Simulation summary

crystal & symmetry & theory & remark & result \\
\hline
SiGe & Cm, No. 8 & SevenNet-l3i5 (machine-learned potential) & - & bulk modulus 78 GPa \\
Mn$_{2}$Ag$_{2}$Ge$_{2}$O$_{7}$ & Ama2, No. 40 & PBE+U & - & lattice constant a 14.48 Å; lattice constant b 9.990 Å; lattice constant c 5.360 Å \\
HfTiCrN$_{3}$ & I4mm, No. 107 & r2SCAN meta-GGA & - & net moment 0.39 μB/atom \\
Ge$_{3}$Si$_{5}$C$_{4}$ & Pm, No. 6 & MACE-MPA-0 (machine-learned potential) & doubtful: it relaxed to a cell whose proportions differ from the given one's by over 8% & volume 13.8 Å³/atom \\